| compound | case | theory | remark | ETS relative to the gas-phase reactant [eV] |
|---|---|---|---|---|
| the reaction HCOOH* → COOH* + H* on Ru(0001) precovered with 3.1 Me-amd per nm² | 1.59 nm² cell, Me-amd: N,N'-dimethylacetamidinate | optB88-vdW//rev-vdW-DF2 | the same calculation in rev-vdW-DF2 missed its lab check on clean surfaces' barriers; any barrier to entering the layer is left out | -0.09 |